Simulation summary

Compound & Space group & Case & Functional & Magnetic moment [μB per atom] \\
\hline
NaRuO₂ & R3̄m, No. 166 & -4.5% uniaxial strain along [0001], other dimensions held & PBE & 0.25 \\